Calculated properties

Sc6Ga2N (Fm-3m), (111) surface, 15.0 Å film; HSE06 hybrid DFT; near-Fermi-level density of states (DOS, window half-width ≈ 0.2 eV): 0.642 states/eV per atom
TaWSe3Te (Imm2), neutral Cu interstitial, 24-atom cell; rVV10; near-Fermi-level density of states (DOS, window half-width ≈ 0.4 eV): 0.329 states/eV per atom
ordered Hf$_{0.5}$Ti$_{0.5}$PtSe$_4$ (P2/m); rev-vdW-DF2; near-Fermi-level density of states (DOS, window half-width ≈ 0.4 eV): 0.273 states/eV per atom
RuTiV (I4mm), tungsten dopant on a titanium site, 1 in 9; optB88-vdW; near-Fermi-level density of states (DOS, window half-width ≈ 0.4 eV): 0.596 states/eV per atom
alpha-B$_2$Mo (P6/mmm); r2SCAN meta-GGA; near-Fermi-level density of states (DOS, window half-width ≈ 0.4 eV): 0.476 states/eV per atom
Hf$_4$N$_4$O (I4/m); MACE-MPA-0 (machine-learned potential); average volume per atom: 12.5 Å3/atom
AuCs$_2$CuSeTe (P1); HSE06 hybrid DFT (remark: doubtful: two programs disagree under PBEsol); mean bond length at the Te site for 2-fold coordination: 2.537 Å
Hf2Pt2S3Se5, Br substituting for S (site 1 of 3) in a sheet, 1 in 9; HSE06 hybrid DFT; calculated largest spacing between adjacent energy levels near the Fermi level: 0.978 eV; calculated energy gap between occupied and unoccupied states: 0.000 eV